{"compound": "tetragonal calcium nickel rhodium germanide Ca2NiRhGe2", "space_group": "P-4m2, no. 115", "method": "r²SCAN", "interband part of Im ε(ω) at a photon energy of 0.5 eV": 44, "interband part of Im ε(ω) at a photon energy of 0.75 eV": 29, "interband part of Im ε(ω) at a photon energy of 1 eV": 17, "interband part of Im ε(ω) at a photon energy of 1.25 eV": 15, "interband part of Im ε(ω) at a photon energy of 1.5 eV": 14, "interband part of Im ε(ω) at a photon energy of 2 eV": 14}
{"compound": "cubic LaMgCuAg intermetallic", "space_group": "F-43m, no. 216", "method": "r²SCAN", "interband part of Im ε(ω) at a photon energy of 0.5 eV": 29, "interband part of Im ε(ω) at a photon energy of 0.75 eV": 30, "interband part of Im ε(ω) at a photon energy of 1 eV": 27, "interband part of Im ε(ω) at a photon energy of 1.25 eV": 18, "interband part of Im ε(ω) at a photon energy of 1.5 eV": 20, "interband part of Im ε(ω) at a photon energy of 2 eV": 15}
{"compound": "tetragonal Ca2Ag3InGa4 intermetallic", "space_group": "P-4m2, no. 115", "method": "r²SCAN", "interband part of Im ε(ω) at a photon energy of 0.5 eV": 88, "interband part of Im ε(ω) at a photon energy of 0.75 eV": 42, "interband part of Im ε(ω) at a photon energy of 1 eV": 23, "interband part of Im ε(ω) at a photon energy of 1.25 eV": 16, "interband part of Im ε(ω) at a photon energy of 1.5 eV": 13, "interband part of Im ε(ω) at a photon energy of 2 eV": 9.6}
{"compound": "cubic HoIr intermetallic", "space_group": "Pm-3m, no. 221", "method": "r²SCAN", "interband part of Im ε(ω) at a photon energy of 3 eV": 7.2, "interband part of Im ε(ω) at a photon energy of 5 eV": 15}
{"compound": "tetragonal La5ZnGa4 intermetallic", "space_group": "P4/mmm, no. 123", "method": "r²SCAN", "interband part of Im ε(ω) at a photon energy of 0.5 eV": 26, "interband part of Im ε(ω) at a photon energy of 0.75 eV": 26, "interband part of Im ε(ω) at a photon energy of 1 eV": 44, "interband part of Im ε(ω) at a photon energy of 1.25 eV": 49, "interband part of Im ε(ω) at a photon energy of 1.5 eV": 36, "interband part of Im ε(ω) at a photon energy of 2 eV": 24}
{"compound": "monoclinic Sr2Cu3Ga2 intermetallic", "space_group": "C2/m, no. 12", "method": "r²SCAN", "interband part of Im ε(ω) at a photon energy of 3 eV": 7.9, "interband part of Im ε(ω) at a photon energy of 5 eV": 4.8}
{"compound": "LaRhSi3", "space_group": "I4mm", "method": "r²SCAN", "interband part of Im ε(ω) at a photon energy of 0.5 eV": 33, "interband part of Im ε(ω) at a photon energy of 0.75 eV": 36, "interband part of Im ε(ω) at a photon energy of 1 eV": 27, "interband part of Im ε(ω) at a photon energy of 1.25 eV": 31, "interband part of Im ε(ω) at a photon energy of 1.5 eV": 33, "interband part of Im ε(ω) at a photon energy of 2 eV": 19}
{"compound": "tetragonal ZnGa9Al2 intermetallic", "space_group": "P4/mmm, no. 123", "method": "r²SCAN", "interband part of Im ε(ω) at a photon energy of 3 eV": 4.1, "interband part of Im ε(ω) at a photon energy of 5 eV": 1.3}
{"compound": "tetragonal platinum silicide Pt12Si5", "space_group": "I4/m, no. 87", "method": "r²SCAN", "interband part of Im ε(ω) at a photon energy of 0.5 eV": 62, "interband part of Im ε(ω) at a photon energy of 0.75 eV": 34, "interband part of Im ε(ω) at a photon energy of 1 eV": 28, "interband part of Im ε(ω) at a photon energy of 1.25 eV": 28, "interband part of Im ε(ω) at a photon energy of 1.5 eV": 32, "interband part of Im ε(ω) at a photon energy of 2 eV": 22}
{"compound": "orthorhombic Y2Ir2Sn intermetallic", "space_group": "Immm, no. 71", "method": "r²SCAN", "interband part of Im ε(ω) at a photon energy of 0.5 eV": 65, "interband part of Im ε(ω) at a photon energy of 0.75 eV": 31, "interband part of Im ε(ω) at a photon energy of 1 eV": 19, "interband part of Im ε(ω) at a photon energy of 1.25 eV": 15, "interband part of Im ε(ω) at a photon energy of 1.5 eV": 15, "interband part of Im ε(ω) at a photon energy of 2 eV": 13}
{"compound": "monoclinic La4Pd2Cu5 intermetallic", "space_group": "P2/m, no. 10", "method": "r²SCAN", "interband part of Im ε(ω) at a photon energy of 3 eV": 12, "interband part of Im ε(ω) at a photon energy of 5 eV": 6.2}
{"compound": "tetragonal Ca2Pt4Zn3In intermetallic", "space_group": "P-4m2, no. 115", "method": "r²SCAN", "interband part of Im ε(ω) at a photon energy of 3 eV": 8.6, "interband part of Im ε(ω) at a photon energy of 5 eV": 4.7}
{"compound": "hexagonal C2GaSbZr4", "space_group": "P-6m2, no. 187", "method": "r²SCAN", "interband part of Im ε(ω) at a photon energy of 3 eV": 12, "interband part of Im ε(ω) at a photon energy of 5 eV": 10}
{"compound": "La2MgNi3P4", "space_group": "P-4m2", "method": "r²SCAN", "interband part of Im ε(ω) at a photon energy of 3 eV": 13, "interband part of Im ε(ω) at a photon energy of 5 eV": 11}
{"compound": "monoclinic nickel sulfide NiS2", "space_group": "P21/c, no. 14", "method": "r2SCAN+rVV10", "interband part of Im ε(ω) at a photon energy of 0.5 eV": 0.05, "interband part of Im ε(ω) at a photon energy of 0.75 eV": 0.82, "interband part of Im ε(ω) at a photon energy of 1 eV": 5.5, "interband part of Im ε(ω) at a photon energy of 1.25 eV": 12, "interband part of Im ε(ω) at a photon energy of 1.5 eV": 18, "interband part of Im ε(ω) at a photon energy of 2 eV": 11}
{"compound": "tetragonal CrGeNO", "space_group": "P4/mmm, no. 123", "method": "r²SCAN", "interband part of Im ε(ω) at a photon energy of 0.5 eV": 27, "interband part of Im ε(ω) at a photon energy of 0.75 eV": 13, "interband part of Im ε(ω) at a photon energy of 1 eV": 8.8, "interband part of Im ε(ω) at a photon energy of 1.25 eV": 8.2, "interband part of Im ε(ω) at a photon energy of 1.5 eV": 3.6, "interband part of Im ε(ω) at a photon energy of 2 eV": 1.5}
{"compound": "tetragonal Ta2Au intermetallic", "space_group": "I4/mmm, no. 139", "method": "r²SCAN", "interband part of Im ε(ω) at a photon energy of 3 eV": 15, "interband part of Im ε(ω) at a photon energy of 5 eV": 12}
{"compound": "hexagonal gold tantalum sulfide AuTaS2", "space_group": "P63/mmc, no. 194", "method": "r²SCAN", "interband part of Im ε(ω) at a photon energy of 3 eV": 7.2, "interband part of Im ε(ω) at a photon energy of 5 eV": 9.8}
{"compound": "orthorhombic La3In4 intermetallic", "space_group": "Cmcm, no. 63", "method": "r²SCAN", "interband part of Im ε(ω) at a photon energy of 0.5 eV": 84, "interband part of Im ε(ω) at a photon energy of 0.75 eV": 43, "interband part of Im ε(ω) at a photon energy of 1 eV": 29, "interband part of Im ε(ω) at a photon energy of 1.25 eV": 23, "interband part of Im ε(ω) at a photon energy of 1.5 eV": 21, "interband part of Im ε(ω) at a photon energy of 2 eV": 20}
{"compound": "tetragonal technetium phosphide Tc3P", "space_group": "I-42m, no. 121", "method": "r²SCAN", "interband part of Im ε(ω) at a photon energy of 0.5 eV": 113, "interband part of Im ε(ω) at a photon energy of 0.75 eV": 87, "interband part of Im ε(ω) at a photon energy of 1 eV": 67, "interband part of Im ε(ω) at a photon energy of 1.25 eV": 54, "interband part of Im ε(ω) at a photon energy of 1.5 eV": 48, "interband part of Im ε(ω) at a photon energy of 2 eV": 39}
{"compound": "tetragonal Ir4Zn2InSn intermetallic", "space_group": "P4/mmm, no. 123", "method": "r²SCAN", "interband part of Im ε(ω) at a photon energy of 3 eV": 12, "interband part of Im ε(ω) at a photon energy of 5 eV": 5.7}
{"compound": "tetragonal Tm2Au2Sn intermetallic", "space_group": "P42/mnm, no. 136", "method": "r²SCAN", "interband part of Im ε(ω) at a photon energy of 3 eV": 14, "interband part of Im ε(ω) at a photon energy of 5 eV": 5.4}
{"compound": "rhombohedral LaRuIr2Ga4 intermetallic", "space_group": "R-3m, no. 166", "method": "r²SCAN", "interband part of Im ε(ω) at a photon energy of 3 eV": 13, "interband part of Im ε(ω) at a photon energy of 5 eV": 7.5}
{"compound": "La3Ni4P4O2", "space_group": "I4/mmm", "method": "r²SCAN", "interband part of Im ε(ω) at a photon energy of 3 eV": 6.0, "interband part of Im ε(ω) at a photon energy of 5 eV": 5.8}
{"compound": "orthorhombic yttrium magnesium boride YMgB4", "space_group": "Pbam, no. 55", "method": "r²SCAN", "interband part of Im ε(ω) at a photon energy of 3 eV": 8.5, "interband part of Im ε(ω) at a photon energy of 5 eV": 8.4}
{"compound": "BaSr2Au2", "space_group": "P21/m", "method": "r²SCAN", "interband part of Im ε(ω) at a photon energy of 3 eV": 4.1, "interband part of Im ε(ω) at a photon energy of 5 eV": 4.4}
{"compound": "PdCu6Au", "space_group": "P4/mmm", "method": "r²SCAN", "interband part of Im ε(ω) at a photon energy of 0.5 eV": 69, "interband part of Im ε(ω) at a photon energy of 0.75 eV": 91, "interband part of Im ε(ω) at a photon energy of 1 eV": 34, "interband part of Im ε(ω) at a photon energy of 1.25 eV": 18, "interband part of Im ε(ω) at a photon energy of 1.5 eV": 16, "interband part of Im ε(ω) at a photon energy of 2 eV": 12}
{"compound": "Hf3RuAl3Ge2", "space_group": "P-62m", "method": "r²SCAN", "interband part of Im ε(ω) at a photon energy of 0.5 eV": 41, "interband part of Im ε(ω) at a photon energy of 0.75 eV": 36, "interband part of Im ε(ω) at a photon energy of 1 eV": 26, "interband part of Im ε(ω) at a photon energy of 1.25 eV": 22, "interband part of Im ε(ω) at a photon energy of 1.5 eV": 17, "interband part of Im ε(ω) at a photon energy of 2 eV": 26}
{"compound": "Ba3Rh2Hg2", "space_group": "C2/m", "method": "r²SCAN", "interband part of Im ε(ω) at a photon energy of 0.5 eV": 40, "interband part of Im ε(ω) at a photon energy of 0.75 eV": 30, "interband part of Im ε(ω) at a photon energy of 1 eV": 26, "interband part of Im ε(ω) at a photon energy of 1.25 eV": 17, "interband part of Im ε(ω) at a photon energy of 1.5 eV": 15, "interband part of Im ε(ω) at a photon energy of 2 eV": 16}
{"compound": "TmFe2B2", "space_group": "I4/mmm", "method": "r²SCAN", "interband part of Im ε(ω) at a photon energy of 0.5 eV": 30, "interband part of Im ε(ω) at a photon energy of 0.75 eV": 32, "interband part of Im ε(ω) at a photon energy of 1 eV": 28, "interband part of Im ε(ω) at a photon energy of 1.25 eV": 27, "interband part of Im ε(ω) at a photon energy of 1.5 eV": 24, "interband part of Im ε(ω) at a photon energy of 2 eV": 22}
{"compound": "orthorhombic LaIn5 intermetallic", "space_group": "Immm, no. 71", "method": "r²SCAN", "interband part of Im ε(ω) at a photon energy of 0.5 eV": 90, "interband part of Im ε(ω) at a photon energy of 0.75 eV": 78, "interband part of Im ε(ω) at a photon energy of 1 eV": 68, "interband part of Im ε(ω) at a photon energy of 1.25 eV": 54, "interband part of Im ε(ω) at a photon energy of 1.5 eV": 42, "interband part of Im ε(ω) at a photon energy of 2 eV": 26}
{"compound": "monoclinic Sr2AgGa intermetallic", "space_group": "P21/m, no. 11", "method": "r²SCAN", "interband part of Im ε(ω) at a photon energy of 3 eV": 6.8, "interband part of Im ε(ω) at a photon energy of 5 eV": 3.0}